Crystal	Symmetry	Functional	Remark	Result
La2SnSb (lanthanum tin antimonide)	Cmcm	r2SCAN+rVV10	-	shear modulus 30 GPa; Young's modulus 77 GPa
Li3Cr4O8	P1	a test of r2SCAN+U's magnetic order (no splitting calculated)	not an altermagnet	mean altermagnetic splitting in HSE06 0.000 eV